Relaxed structures from a DFT study of these cases:
- Sn on Ga's site with added H near the interface of amorphous Al2O3 on β-Ga2O3(-201)
- Sn on Ga's site near the interface of amorphous Al2O3 on β-Ga2O3(-201)

They can include metastable forms and reference structures, such as a clean host or a free molecule. Learned potentials proposed many of the starting structures, and made any amorphous part.

A periodic cell (Al48Ga59HO162Sn, charge +2), relaxed in r2SCAN:
271
Lattice="10.5862 0 0 0.3246 10.5813 0 0 0 25.3893" pbc="T T T"
Al 0.47 9.95 0.002
Ga 5.983 8.681 0.109
Ga 3.69 6.663 0.185
Ga 9.89 2.275 0.314
Ga 7.842 0.144 0.397
Ga 1.694 4.253 0.399
O 3.376 4.865 0.834
O 5.45 6.951 0.799
O 0.989 2.701 1.091
O 6.213 4.016 1.147
O 0.399 5.529 1.065
O 8.39 6.138 1.148
O 7.604 9.091 1.053
O 4.777 9.939 1.11
O 9.603 0.481 1.174
O 3.887 1.908 1.23
O 6.66 1.42 1.267
O 2.632 7.685 1.286
O 10.5 8.502 1.306
O 1.862 10.439 1.305
O 8.833 3.381 1.417
Ga 6.468 5.88 1.998
Ga 4.351 3.757 2.059
Ga 3.229 9.273 2.132
Ga 2.087 1.605 2.193
Ga 1.044 7.181 2.2
Ga 8.703 8.028 2.163
Ga 5.102 0.775 2.377
Ga 7.281 2.89 2.449
Ga 9.384 4.954 2.444
Ga 10.854 10.122 2.599
O 4.953 5.3 3.132
O 2.788 3.19 3.19
O 9.903 6.721 3.24
O 7.14 7.351 3.16
O 3.333 0.373 3.278
O 5.515 2.515 3.314
O 7.669 4.637 3.337
O 2.074 6.053 3.431
O 1.514 8.849 3.393
O 0.645 1.079 3.493
O 4.271 8.216 3.476
O 9.29 9.439 3.468
O 6.454 10.264 3.542
O 8.317 1.768 3.605
O 10.513 3.952 3.569
Ga 3.798 6.494 3.926
Ga 1.657 4.37 3.997
Ga 6.006 8.526 3.993
Ga 7.814 0.09 4.141
Ga 10.006 2.275 4.091
Ga 3.223 0.499 5.092
Ga 5.427 2.626 5.147
Ga 9.748 6.903 5.093
Ga 7.559 4.784 5.168
Ga 1.355 8.958 5.198
O 9.255 5.235 5.711
O 0.844 7.294 5.731
O 4.872 0.98 5.752
O 7.085 3.101 5.75
O 4.297 3.851 5.933
O 1.492 4.502 5.899
O 6.432 5.98 5.94
O 3.678 6.601 5.868
O 8.623 8.069 5.95
O 5.866 8.707 5.895
O 2.993 9.5 5.899
O 7.702 0.266 5.993
O 2.041 1.638 5.97
O 9.864 2.429 5.965
O 10.803 10.165 6.006
Ga 0.387 1.177 6.942
Ga 1.899 6.266 6.93
Ga 4.162 8.292 6.914
Ga 6.29 10.468 6.949
Ga 8.096 2.036 6.996
Sn 2.699 3.239 7.022
Ga 10.229 4.187 6.969
Ga 4.921 5.408 6.958
Ga 7.091 7.491 6.967
Ga 9.24 9.575 7.007
H 2.417 10.122 7.222
O 9.345 0.784 8.002
O 6.579 1.424 8.007
O 0.891 2.866 8.009
O 8.732 3.571 8.01
O 3.125 5.036 8.008
O 0.367 5.652 7.986
O 5.309 7.105 7.987
O 2.567 7.753 7.962
O 7.488 9.226 7.992
O 4.774 9.835 7.976
O 2.038 10.504 8.092
O 5.912 4.305 8.214
O 8.11 6.411 8.208
O 10.31 8.502 8.223
O 3.811 2.103 8.271
Ga 5.499 2.632 8.847
Ga 7.59 4.766 8.826
Ga 9.789 6.832 8.81
Ga 3.421 0.412 8.904
Ga 1.404 8.829 8.864
Ga 9.193 0.92 9.879
Ga 0.777 3.045 9.913
Ga 2.979 5.182 9.913
Ga 5.169 7.278 9.869
Ga 7.337 9.384 9.866
O 0.356 1.306 10.321
O 2.509 3.464 10.354
O 4.682 5.599 10.429
O 6.869 7.696 10.412
O 9.041 9.811 10.396
O 5.825 0.02 10.582
O 8.03 2.132 10.613
O 10.205 4.26 10.615
O 1.81 6.388 10.637
O 3.989 8.479 10.603
O 3.111 0.64 10.669
O 5.301 2.784 10.677
O 7.47 4.906 10.677
O 9.671 7.005 10.663
O 1.262 9.115 10.656
Ga 1.341 0.298 11.674
Ga 6.482 1.541 11.674
Ga 3.533 2.436 11.691
Ga 8.658 3.677 11.677
Ga 5.703 4.548 11.731
Ga 0.248 5.792 11.706
Ga 7.884 6.648 11.721
Ga 2.453 7.893 11.708
Ga 10.069 8.751 11.685
Ga 4.645 9.993 11.693
O 1.965 1.849 12.614
O 10.689 10.309 12.618
O 4.726 1.179 12.723
O 6.933 3.304 12.74
O 4.118 3.983 12.655
O 6.323 6.083 12.703
O 8.524 8.185 12.665
O 2.872 9.624 12.689
O 7.525 0.441 12.814
O 9.731 2.576 12.79
O 1.315 4.689 12.815
O 9.12 5.426 12.766
O 0.689 7.555 12.788
O 5.7 8.904 12.826
O 3.475 6.851 12.936
Ga 9.208 0.92 13.369
Ga 0.812 3.033 13.412
Ga 7.373 9.358 13.443
Ga 2.963 5.169 13.479
Ga 5.164 7.277 13.493
Al 4.669 1.216 14.543
Al 2.792 9.743 14.471
Al 6.888 3.392 14.554
Al 9.134 5.51 14.605
Al 0.564 7.654 14.624
O 4.459 10.151 14.932
O 6.301 1.764 14.985
O 1.294 0.275 15.13
O 8.555 3.881 15.053
O 0.191 5.977 15.1
O 9.081 0.996 15.189
O 0.737 2.945 15.225
O 5.664 4.546 15.203
O 2.168 8.243 15.171
O 3.521 2.323 15.347
O 2.879 5.063 15.274
O 8.004 6.693 15.305
O 5.326 7.383 15.324
O 7.263 9.503 15.266
O 9.98 8.771 15.395
Al 6.432 6.084 15.936
Al 1.85 1.735 16.019
Al 7.297 0.695 16.132
Al 4.063 3.905 16.106
Al 9.633 2.752 16.223
Al 5.558 9.064 16.181
Al 10.491 10.368 16.184
Al 8.457 8.305 16.437
Al 1.352 5.16 16.456
O 7.962 2.284 17.044
Al 2.34 8.317 16.991
O 5.635 0.149 17.051
O 0.107 1.395 17.12
O 10.465 4.191 17.186
O 8.718 10.219 17.241
O 1.491 6.788 17.338
O 6.744 8.086 17.338
O 3.949 9.064 17.26
O 2.642 4.17 17.428
O 6.938 5.247 17.392
O 1.038 9.478 17.443
O 2.604 1.051 17.545
O 5.092 3.519 17.659
O 9.305 7.194 17.698
Al 4.09 0.157 17.922
Al 6.972 3.407 18.096
Al 1.076 0.444 18.287
Al 8.216 5.936 18.366
Al 3.808 4.114 18.723
Al 0.318 7.413 18.688
Al 7.788 0.527 18.836
Al 10.212 4.096 18.921
O 8.46 4.247 18.994
Al 6.623 8.261 19.116
O 6.624 1.906 19.16
O 10.696 5.742 19.551
O 2.107 7.908 19.602
O 4.369 0.441 19.669
O 4.174 5.561 19.656
O 7.481 6.797 19.719
O 4.923 8.334 19.715
O 7.54 9.623 19.713
O 0.465 2.861 19.849
O 9.142 0.679 19.896
O 10.301 8.579 19.918
O 1.168 0.168 19.953
O 3.492 2.933 19.997
Al 3.605 7.172 20.111
Al 5.215 2.06 20.274
Al 1.942 3.059 20.807
Al 1.234 9.1 20.837
Al 4.411 9.708 20.792
Al 10.532 1.268 20.896
Al 9.059 9.592 20.861
O 5.82 3.717 20.958
Al 5.035 5.296 21.327
Al 0.331 5.816 21.296
Al 7.99 6.485 21.389
O 1.667 4.651 21.658
O 9.249 5.234 21.841
O 4.084 6.855 21.801
O 2.911 9.418 21.762
O 1.575 1.815 21.944
O 8.65 8.022 21.916
O 10.604 10.232 21.923
O 5.404 1.472 21.975
O 0.917 7.317 21.991
O 6.411 6.234 22.074
O 5.53 9.313 22.096
O 9.5 2.204 22.235
O 8.145 10.53 22.328
Al 6.159 0.063 22.74
Al 5.615 3.138 22.744
O 4.301 4.409 22.762
Al 5.486 7.632 22.817
Al 8.9 3.733 22.884
Al 2.657 4.757 23.147
Al 9.265 0.641 23.197
O 7.202 3.707 23.48
Al 3.111 9.401 23.544
Al 1.747 1.714 23.66
Al 0.984 7.368 23.72
Al 8.629 8.298 23.656
O 6.924 7.96 23.993
O 3.059 0.523 24.097
O 2.074 3.4 24.138
O 2.188 6.114 24.221
O 9.871 7.048 24.233
O 4.269 8.141 24.195
O 1.535 8.945 24.263
O 0.246 1.032 24.358
O 5.276 2.427 24.401
O 9.761 4.133 24.415
O 9.414 9.731 24.409
O 6.203 10.499 24.505
O 8.261 1.679 24.679
Al 4.492 0.983 25.116
Al 6.829 2.889 25.115
Al 9.585 5.663 25.274

A periodic cell (Al48Ga59HO162Sn), relaxed in r2SCAN:
271
Lattice="10.5862 0 0 0.3246 10.5813 0 0 0 25.3893" pbc="T T T"
Al 0.471 9.935 0.006
Ga 5.986 8.67 0.096
Ga 3.693 6.644 0.187
Ga 9.888 2.255 0.314
Ga 7.847 0.134 0.378
Ga 1.693 4.242 0.403
O 3.384 4.848 0.797
O 5.458 6.934 0.759
O 0.406 5.516 1.042
O 7.613 9.076 1.017
O 4.784 9.932 1.042
O 0.988 2.679 1.057
O 6.213 4.009 1.127
O 8.395 6.128 1.125
O 9.604 0.471 1.156
O 6.676 1.42 1.228
O 3.894 1.903 1.187
O 2.615 7.683 1.242
O 10.499 8.498 1.283
O 1.859 10.428 1.277
O 8.81 3.38 1.365
Ga 4.354 3.749 2.048
Ga 6.463 5.87 1.989
Ga 3.236 9.254 2.094
Ga 2.086 1.598 2.174
Ga 1.046 7.191 2.216
Ga 8.704 8.022 2.158
Ga 5.126 0.768 2.327
Ga 7.287 2.887 2.449
Ga 9.38 4.946 2.439
Ga 10.853 10.117 2.608
O 2.777 3.181 3.149
O 4.947 5.296 3.102
O 7.143 7.34 3.128
O 3.358 0.348 3.178
O 9.905 6.713 3.224
O 5.518 2.499 3.283
O 7.667 4.628 3.32
O 2.083 6.043 3.397
O 4.3 8.187 3.4
O 1.501 8.843 3.385
O 9.274 9.441 3.442
O 0.66 1.078 3.48
O 10.508 3.919 3.534
O 6.451 10.243 3.502
O 8.33 1.75 3.58
Ga 3.8 6.487 3.949
Ga 1.651 4.365 3.988
Ga 6.014 8.5 4.001
Ga 10.012 2.251 4.131
Ga 7.799 0.084 4.152
Ga 3.395 0.321 4.975
Ga 5.421 2.636 5.131
Ga 9.752 6.893 5.093
Ga 7.556 4.781 5.165
Ga 1.366 8.98 5.224
O 4.929 0.961 5.72
O 7.094 3.087 5.726
O 9.26 5.217 5.694
O 0.844 7.297 5.72
O 3.083 9.386 5.737
O 4.303 3.871 5.903
O 1.459 4.469 5.884
O 6.43 5.983 5.929
O 3.668 6.59 5.874
O 8.602 8.051 5.934
O 5.867 8.708 5.891
O 7.695 0.255 5.999
O 2.165 1.418 6.033
O 9.882 2.383 5.996
O 10.776 10.162 6.023
H 2.326 0.773 6.771
Ga 4.118 8.321 6.945
Ga 8.064 2.039 7.012
Sn 2.709 3.277 7.045
Ga 10.226 4.176 6.976
Ga 4.916 5.42 6.952
Ga 1.885 6.3 6.957
Ga 7.072 7.486 6.969
Ga 9.208 9.545 6.995
Ga 6.277 10.463 6.985
Ga 0.285 1.109 7.114
O 6.559 1.425 8.021
O 0.857 2.855 8.021
O 8.715 3.572 8.015
O 3.121 5.085 8.028
O 0.358 5.655 7.995
O 5.3 7.114 7.991
O 2.535 7.801 7.972
O 7.466 9.215 8.006
O 4.736 9.854 7.983
O 9.248 0.766 8.062
O 1.597 0.085 8.203
O 5.895 4.308 8.229
O 8.102 6.421 8.225
O 10.278 8.524 8.239
O 3.799 2.092 8.294
Ga 7.577 4.771 8.837
Ga 9.792 6.845 8.825
Ga 1.387 8.975 8.798
Ga 3.314 0.404 8.904
Ga 5.475 2.628 8.869
Ga 9.158 0.922 9.929
Ga 0.756 3.051 9.917
Ga 2.968 5.181 9.924
Ga 5.158 7.269 9.866
Ga 7.326 9.375 9.875
O 0.294 1.345 10.424
O 2.487 3.465 10.393
O 6.849 7.695 10.447
O 4.668 5.602 10.469
O 9.016 9.81 10.45
O 5.832 0.011 10.627
O 3.99 8.47 10.629
O 3.104 0.642 10.71
O 8.003 2.139 10.66
O 5.285 2.791 10.713
O 10.188 4.262 10.653
O 7.455 4.911 10.704
O 1.8 6.367 10.686
O 9.653 7.004 10.688
O 1.244 9.115 10.657
Ga 1.333 0.287 11.679
Ga 6.461 1.54 11.697
Ga 3.516 2.428 11.706
Ga 8.642 3.68 11.697
Ga 5.688 4.546 11.749
Ga 0.236 5.788 11.72
Ga 7.873 6.645 11.735
Ga 2.44 7.894 11.688
Ga 10.069 8.743 11.691
Ga 4.635 9.989 11.69
O 1.964 1.83 12.668
O 4.107 3.975 12.696
O 6.316 6.077 12.744
O 8.52 8.176 12.698
O 2.861 9.612 12.707
O 10.687 10.292 12.663
O 4.723 1.181 12.755
O 9.701 2.59 12.848
O 6.919 3.311 12.775
O 9.104 5.425 12.801
O 0.674 7.549 12.809
O 7.507 0.453 12.861
O 1.288 4.691 12.862
O 5.677 8.914 12.864
O 3.45 6.86 12.964
Ga 9.203 0.914 13.375
Ga 0.802 3.023 13.42
Ga 7.363 9.355 13.441
Ga 2.947 5.172 13.483
Ga 5.145 7.275 13.496
Al 2.781 9.738 14.474
Al 4.66 1.218 14.555
Al 6.874 3.394 14.569
Al 9.124 5.506 14.622
Al 0.553 7.651 14.623
O 6.287 1.771 15.026
O 4.441 10.158 14.966
O 8.534 3.884 15.1
O 10.763 5.98 15.129
O 1.283 0.262 15.161
O 9.074 0.996 15.208
O 0.728 2.938 15.245
O 5.65 4.544 15.23
O 2.155 8.241 15.185
O 2.867 5.063 15.288
O 7.997 6.689 15.334
O 5.314 7.381 15.34
O 7.254 9.499 15.277
O 3.513 2.32 15.371
O 9.975 8.765 15.41
Al 6.419 6.084 15.946
Al 1.844 1.731 16.027
Al 7.298 0.681 16.131
Al 4.052 3.906 16.11
Al 9.629 2.741 16.233
Al 5.552 9.06 16.183
Al 10.489 10.363 16.187
Al 8.45 8.301 16.436
Al 1.344 5.157 16.457
Al 2.334 8.311 16.992
O 5.636 0.136 17.073
O 0.099 1.385 17.138
O 7.967 2.261 17.084
O 10.46 4.187 17.197
O 8.717 10.206 17.245
O 6.74 8.08 17.346
O 3.94 9.055 17.275
O 2.633 4.167 17.442
O 6.922 5.246 17.409
O 1.493 6.781 17.351
O 1.028 9.463 17.46
O 2.597 1.044 17.556
O 5.086 3.509 17.672
O 9.302 7.192 17.706
Al 4.082 0.148 17.923
Al 6.966 3.405 18.107
Al 1.069 0.432 18.292
Al 8.208 5.939 18.368
Al 3.803 4.112 18.727
Al 0.316 7.417 18.686
Al 7.793 0.541 18.821
Al 10.208 4.101 18.928
O 8.456 4.252 19.002
Al 6.626 8.271 19.117
O 6.621 1.907 19.174
O 4.174 5.562 19.649
O 10.699 5.745 19.553
O 2.106 7.907 19.607
O 4.361 0.444 19.668
O 7.479 6.806 19.721
O 4.923 8.338 19.707
O 7.544 9.633 19.707
O 0.465 2.866 19.85
O 9.154 0.683 19.878
O 10.3 8.581 19.916
O 1.175 0.165 19.956
O 3.487 2.936 20.003
Al 3.607 7.175 20.104
Al 5.207 2.062 20.271
Al 1.937 3.063 20.811
Al 1.233 9.096 20.843
Al 4.411 9.708 20.789
Al 10.535 1.267 20.894
O 5.819 3.721 20.948
Al 9.061 9.601 20.857
Al 5.035 5.298 21.323
Al 0.332 5.821 21.297
Al 7.991 6.49 21.389
O 1.668 4.655 21.655
O 9.249 5.237 21.828
O 4.09 6.856 21.788
O 2.916 9.415 21.757
O 1.575 1.815 21.94
O 8.651 8.027 21.913
O 10.606 10.233 21.913
O 5.403 1.474 21.963
O 0.915 7.325 21.985
O 6.411 6.233 22.067
O 5.549 9.312 22.07
O 9.505 2.206 22.216
O 8.154 10.549 22.296
Al 6.171 0.066 22.719
Al 5.623 3.138 22.741
O 4.302 4.407 22.751
Al 5.487 7.636 22.81
Al 8.906 3.731 22.875
Al 2.66 4.751 23.149
Al 9.267 0.644 23.195
O 7.21 3.707 23.467
Al 3.111 9.398 23.541
Al 1.747 1.709 23.659
Al 0.988 7.364 23.719
Al 8.635 8.282 23.66
O 6.927 7.954 23.974
O 3.066 0.522 24.07
O 2.077 3.394 24.126
O 2.195 6.119 24.195
O 9.875 7.035 24.218
O 4.274 8.146 24.166
O 1.533 8.946 24.244
O 0.247 1.02 24.338
O 5.292 2.421 24.382
O 9.776 4.136 24.383
O 9.417 9.723 24.386
O 6.223 10.5 24.472
O 8.274 1.666 24.644
Al 4.504 0.972 25.092
Al 6.843 2.883 25.119
Al 9.593 5.648 25.268

A periodic cell (Al48Ga59HO162Sn, charge +1, net moment 1 μB), relaxed in r2SCAN:
271
Lattice="10.5862 0 0 0.3246 10.5813 0 0 0 25.3893" pbc="T T T"
Al 0.467 9.942 0.003
Ga 5.98 8.678 0.108
Ga 3.688 6.656 0.188
Ga 9.885 2.265 0.315
Ga 7.838 0.141 0.394
Ga 1.692 4.244 0.407
O 3.378 4.858 0.816
O 5.45 6.945 0.784
O 7.606 9.083 1.037
O 0.985 2.688 1.078
O 6.209 4.013 1.138
O 0.401 5.523 1.053
O 8.389 6.133 1.137
O 4.774 9.939 1.093
O 9.598 0.475 1.164
O 6.657 1.422 1.248
O 3.883 1.903 1.221
O 2.625 7.687 1.27
O 10.498 8.499 1.294
O 1.857 10.434 1.295
O 8.819 3.381 1.395
Ga 6.463 5.876 1.995
Ga 4.347 3.755 2.057
Ga 3.225 9.269 2.131
Ga 2.083 1.6 2.193
Ga 1.043 7.181 2.201
Ga 8.699 8.024 2.162
Ga 5.095 0.773 2.377
Ga 7.276 2.889 2.448
Ga 9.377 4.951 2.442
Ga 10.849 10.118 2.599
O 4.948 5.299 3.117
O 7.134 7.349 3.145
O 2.778 3.193 3.168
O 9.901 6.718 3.232
O 3.329 0.366 3.268
O 5.512 2.51 3.304
O 7.665 4.633 3.33
O 2.075 6.049 3.415
O 1.511 8.844 3.385
O 0.638 1.077 3.48
O 4.271 8.209 3.459
O 9.282 9.436 3.455
O 6.454 10.256 3.525
O 8.317 1.76 3.588
O 10.511 3.943 3.551
Ga 3.797 6.489 3.933
Ga 1.653 4.369 4.001
Ga 6.002 8.521 3.995
Ga 7.809 0.087 4.143
Ga 10.003 2.272 4.097
Ga 3.218 0.496 5.09
Ga 5.421 2.624 5.145
Ga 9.746 6.898 5.093
Ga 7.555 4.779 5.168
Ga 1.353 8.955 5.198
O 4.872 0.974 5.745
O 7.085 3.093 5.743
O 9.253 5.229 5.706
O 0.843 7.29 5.727
O 4.296 3.86 5.915
O 1.479 4.506 5.897
O 6.429 5.98 5.934
O 3.675 6.604 5.867
O 8.618 8.065 5.945
O 5.864 8.706 5.892
O 2.992 9.494 5.895
O 7.697 0.262 5.991
O 2.027 1.633 5.955
O 9.853 2.425 5.963
O 10.793 10.161 5.997
Ga 0.381 1.173 6.939
Ga 1.894 6.265 6.936
Ga 4.158 8.29 6.918
Ga 8.092 2.034 7
Sn 2.698 3.234 7.013
Ga 10.226 4.185 6.975
Ga 4.918 5.405 6.955
Ga 7.088 7.488 6.965
Ga 9.237 9.571 7.004
Ga 6.285 10.466 6.953
H 2.412 10.121 7.228
O 9.34 0.777 8.004
O 6.579 1.418 8.014
O 0.878 2.862 8.011
O 8.727 3.568 8.016
O 3.124 5.04 8.009
O 0.363 5.651 7.996
O 5.31 7.101 7.989
O 2.565 7.75 7.97
O 7.487 9.222 7.994
O 4.773 9.828 7.983
O 2.033 10.503 8.096
O 5.906 4.304 8.22
O 8.103 6.413 8.215
O 10.301 8.505 8.232
O 3.808 2.099 8.28
Ga 7.585 4.764 8.829
Ga 9.784 6.832 8.816
Ga 3.419 0.409 8.909
Ga 5.495 2.629 8.851
Ga 1.399 8.828 8.869
Ga 9.191 0.916 9.876
Ga 0.774 3.042 9.907
Ga 2.976 5.178 9.908
Ga 5.166 7.272 9.866
Ga 7.335 9.379 9.864
O 0.349 1.306 10.341
O 2.502 3.464 10.375
O 4.676 5.598 10.447
O 6.862 7.695 10.429
O 9.034 9.811 10.415
O 5.825 0.012 10.598
O 8.031 2.124 10.63
O 10.204 4.254 10.633
O 3.989 8.471 10.619
O 3.106 0.636 10.683
O 5.299 2.783 10.69
O 7.466 4.904 10.689
O 1.808 6.38 10.656
O 9.664 7.002 10.675
O 1.256 9.111 10.668
Ga 1.338 0.293 11.679
Ga 6.479 1.535 11.676
Ga 3.528 2.432 11.695
Ga 8.655 3.672 11.68
Ga 5.699 4.543 11.735
Ga 0.246 5.785 11.709
Ga 7.881 6.643 11.726
Ga 2.451 7.887 11.711
Ga 10.066 8.747 11.691
Ga 4.641 9.988 11.695
O 1.967 1.839 12.637
O 10.688 10.301 12.637
O 4.724 1.175 12.734
O 4.119 3.974 12.676
O 6.324 6.075 12.722
O 8.524 8.178 12.682
O 2.869 9.618 12.7
O 7.516 0.443 12.834
O 9.723 2.577 12.812
O 6.931 3.301 12.752
O 1.306 4.689 12.838
O 9.117 5.422 12.781
O 0.685 7.55 12.8
O 5.691 8.905 12.845
O 3.468 6.85 12.955
Ga 9.205 0.916 13.37
Ga 0.81 3.027 13.416
Ga 7.369 9.354 13.444
Ga 2.961 5.163 13.482
Ga 5.161 7.271 13.496
Al 4.665 1.214 14.545
Al 2.789 9.738 14.475
Al 6.883 3.389 14.556
Al 9.131 5.505 14.611
Al 0.56 7.649 14.625
O 4.453 10.152 14.949
O 6.295 1.764 15.003
O 1.29 0.266 15.146
O 8.546 3.878 15.073
O 0.186 5.975 15.115
O 9.078 0.993 15.197
O 0.734 2.939 15.234
O 5.66 4.54 15.215
O 2.163 8.239 15.18
O 2.875 5.059 15.282
O 8.003 6.687 15.319
O 5.323 7.378 15.333
O 7.26 9.499 15.272
O 3.518 2.318 15.358
O 9.979 8.765 15.403
Al 6.428 6.079 15.94
Al 1.848 1.731 16.024
Al 7.298 0.686 16.132
Al 4.059 3.902 16.109
Al 9.631 2.744 16.228
Al 5.556 9.059 16.183
Al 10.491 10.363 16.186
Al 8.454 8.301 16.439
Al 1.349 5.155 16.458
Al 2.337 8.311 16.994
O 5.637 0.14 17.064
O 0.104 1.388 17.128
O 7.964 2.27 17.065
O 10.462 4.185 17.192
O 8.719 10.21 17.243
O 1.492 6.782 17.346
O 6.743 8.082 17.343
O 3.945 9.057 17.268
O 2.636 4.164 17.436
O 6.931 5.244 17.401
O 1.034 9.469 17.452
O 2.601 1.045 17.552
O 5.088 3.513 17.667
O 9.304 7.19 17.703
Al 4.087 0.15 17.924
Al 6.968 3.404 18.102
Al 1.073 0.436 18.291
Al 8.212 5.935 18.369
Al 3.804 4.11 18.727
Al 0.317 7.412 18.689
Al 7.788 0.532 18.829
Al 10.209 4.096 18.926
O 8.457 4.247 18.999
Al 6.623 8.264 19.119
O 6.621 1.906 19.168
O 10.696 5.74 19.554
O 2.105 7.906 19.606
O 4.364 0.44 19.67
O 4.171 5.559 19.655
O 7.478 6.799 19.722
O 4.921 8.334 19.713
O 7.54 9.626 19.711
O 9.145 0.68 19.889
O 0.463 2.861 19.852
O 10.299 8.579 19.918
O 1.169 0.165 19.956
O 3.487 2.932 20.002
Al 3.604 7.171 20.11
Al 5.21 2.059 20.275
Al 1.938 3.059 20.813
Al 1.231 9.097 20.842
Al 4.409 9.706 20.793
Al 10.53 1.266 20.898
Al 9.057 9.595 20.861
O 5.816 3.716 20.957
Al 5.032 5.295 21.329
Al 0.328 5.815 21.299
Al 7.988 6.486 21.392
O 1.665 4.651 21.659
O 9.245 5.233 21.837
O 4.085 6.854 21.797
O 2.911 9.416 21.762
O 1.572 1.813 21.946
O 8.646 8.024 21.917
O 10.601 10.231 21.919
O 5.399 1.471 21.972
O 0.913 7.319 21.989
O 6.408 6.232 22.073
O 5.537 9.311 22.086
O 9.498 2.203 22.227
O 8.144 10.538 22.315
Al 6.16 0.062 22.736
Al 5.613 3.134 22.747
O 4.297 4.406 22.759
Al 5.484 7.633 22.817
Al 8.896 3.729 22.882
Al 9.261 0.642 23.199
Al 2.654 4.754 23.152
O 7.199 3.703 23.477
Al 3.108 9.4 23.546
Al 1.744 1.71 23.664
Al 0.983 7.366 23.72
Al 8.628 8.29 23.66
O 6.921 7.956 23.987
O 3.059 0.521 24.091
O 2.071 3.397 24.136
O 2.189 6.118 24.209
O 9.87 7.04 24.226
O 4.269 8.144 24.184
O 0.242 1.025 24.35
O 1.531 8.945 24.255
O 5.275 2.42 24.396
O 9.763 4.132 24.401
O 9.412 9.725 24.398
O 6.204 10.495 24.495
O 8.262 1.67 24.663
Al 4.494 0.974 25.118
Al 6.827 2.881 25.121
Al 9.585 5.654 25.271
